## C4Nb3W [Pm-3m]
PET-MAD-S 1.6 (machine-learned potential) results
K0: 277 GPa

## hcp Tb [P63/mmc], (0001) surface, 5.6 Å film
DFT-PBEsol results
avg. NN distance rNN: 3.308 Å
distance between the top and bottom atomic planes of the slab: 2.633 Å
minimum distance between any two atoms: 3.308 Å

## ordered Zr0.5Hf0.5N [P4/mmm], (110) surface, thickness t = 9.0 Å
BLYP results
remark: doubtful: it includes the strain energy of another functional's geometry
γ_surf: 1.0 J m-2

## wurtzite MgTe [P63mc], (10-10) surface, 16.0 Å film
r2SCAN+D4 results
CBM depth below vacuum: 3.1 eV